{"formula": "Ca₅NbN₄F₂", "sg": "Amm2, #38", "case": "neutral native Ca interstitial, 36 atoms per supercell, pure elements as reference", "xc": "LDA", "remark": "doubtful: it includes the strain energy of another functional's geometry", "formation energy [eV]": 0.99}